Calculated properties

With DFT (r2SCAN), we obtain for a neutral N antisite on the P site in Hf$_2$Nb$_2$C$_2$PN in I4/mmm (32 atoms per supercell) a mean outward displacement of first-shell atoms from the defect site of -0.141 Å and a maximum displacement of a host atom from its unrelaxed position of 0.168 Å.
With DFT (PBEsol), we obtain for a neutral Zn-site vacancy in Zn$_4$SnSiO$_8$ in I-4 (28 atoms per supercell) a mean outward displacement of first-shell atoms from the defect site of 0.096 Å and a maximum displacement of a host atom from its unrelaxed position of 0.223 Å.
With DFT (PBEsol), we obtain for a neutral In vacancy (site 2 of 2) in In2AlSb3 in P3m1 (24-atom cell) a mean outward displacement of first-shell atoms from the defect site of -0.428 Å and a maximum displacement of a host atom from its unrelaxed position of 0.458 Å.
With DFT (r2SCAN), we obtain for a neutral Hf antisite on the Al site (site 1 of 2) in MgZn2-type HfAl$_2$ (36 atoms per supercell) a mean outward displacement of first-shell atoms from the defect site of 0.041 Å and a maximum displacement of a host atom from its unrelaxed position of 0.069 Å.
Calculations on a neutral Zr vacancy (site 2 of 4) in HfZr4C2N3 in Cm (30-atom cell) with DFT (PBE) yield a mean outward displacement of first-shell atoms from the defect site of 0.139 Å and a maximum displacement of a host atom from its unrelaxed position of 0.143 Å.
Calculations on a neutral Ge antisite on the Si site in SnSiGe$_2$ in R3m (28 atoms per supercell) with DFT (PBE) yield a mean outward displacement of first-shell atoms from the defect site of 0.054 Å and a maximum displacement of a host atom from its unrelaxed position of 0.054 Å.
Calculations on a neutral Zn-site vacancy (site 4 of 4) in Zn$_4$TeSe$_3$ in R3m (32 atoms per supercell) with DFT (PBEsol) yield a mean outward displacement of first-shell atoms from the defect site of -0.159 Å and a maximum displacement of a host atom from its unrelaxed position of 0.304 Å.
Calculations on a neutral Ni vacancy in NiTi in P21/m (under -1.5% of biaxial strain in the (010) plane, 24-atom cell) with DFT (PBE) yield a mean outward displacement of first-shell atoms from the defect site of -0.019 Å and a maximum displacement of a host atom from its unrelaxed position of 0.104 Å.
Calculations on a neutral C-site vacancy (next to 4 Ta and 2 Zr) in ZrTa$_4$C$_5$ in I4/m (30 atoms per supercell) with DFT (PBEsol) yield a mean outward displacement of first-shell atoms from the defect site of 0.074 Å and a maximum displacement of a host atom from its unrelaxed position of 0.123 Å.
With rev-vdW-DF2, we obtain for a neutral Se-site vacancy in 2H-molybdenum(IV) selenide (24 atoms per supercell) a mean outward displacement of first-shell atoms from the defect site of -0.046 Å and a maximum displacement of a host atom from its unrelaxed position of 0.054 Å.
Calculations on a neutral O-site vacancy (next to 3 Mg and 3 Zn) in Mg$_2$ZnO$_3$ in P2$_1$/m (24 atoms per supercell) with DFT (r2SCAN) yield a mean outward displacement of first-shell atoms from the defect site of -0.047 Å and a maximum displacement of a host atom from its unrelaxed position of 0.324 Å.
Calculations on a neutral Pt-site vacancy in BaPtSb in P-6m2 (24 atoms per supercell) with DFT (r2SCAN) yield a mean outward displacement of first-shell atoms from the defect site of 0.029 Å and a maximum displacement of a host atom from its unrelaxed position of 0.029 Å.
With PBE+D3(BJ), we obtain for a neutral Se-site vacancy (site 5 of 6) in Sb$_4$S$_3$Se$_3$ in Pm (40 atoms per supercell) a mean outward displacement of first-shell atoms from the defect site of -0.244 Å and a maximum displacement of a host atom from its unrelaxed position of 0.260 Å.
With DFT (PBEsol), we obtain for a neutral In-site vacancy (next to 4 P) in In$_2$Ga$_2$P$_3$As in R3m (32 atoms per supercell) a mean outward displacement of first-shell atoms from the defect site of -0.272 Å and a maximum displacement of a host atom from its unrelaxed position of 0.303 Å.
Calculations on a neutral Ga antisite on the In site (site 3 of 5) in In$_5$GaP$_6$ in P3m1 (36 atoms per supercell) with DFT (PBE) yield a mean outward displacement of first-shell atoms from the defect site of -0.137 Å and a maximum displacement of a host atom from its unrelaxed position of 0.160 Å.
Calculations on a neutral Al-site vacancy in In$_2$AlAs$_3$ in P3m1 (24 atoms per supercell) with DFT (r2SCAN) yield a mean outward displacement of first-shell atoms from the defect site of -0.108 Å and a maximum displacement of a host atom from its unrelaxed position of 0.426 Å.